PET-OMat-S (machine-learned potential) predicts that trigonal SrPbCu2Sb2 (P-3m1, no. 164) has a frequency of the lowest Γ-point optical mode (negative values denote imaginary frequencies) of 38.08 cm⁻¹.